Sr2TiGeO6 (space group Fm-3m)
functional: DFT-PBEsol
bulk modulus: 186 GPa

MnFe2Ni5 (space group C222)
functional: MEAM (force field)
bulk modulus: 174 GPa